Calculated properties

* freestanding HfO2 membrane with (100) faces and 6 cation layers, derived from the polar oIII polymorph (Pca2_1), P ∥ c, 2 × (O → 2 F) per face, 25 Å² cell: HSE06 on r2SCAN+rVV10 geometries (remark: not checked against measurements; the k-mesh can miss a band edge) E_vac − E_VBM averaged over both surfaces 10.45 eV, mean of the top- and bottom-surface EAs 4.19 eV, calculated bandgap (counting any surface states) 6.26 eV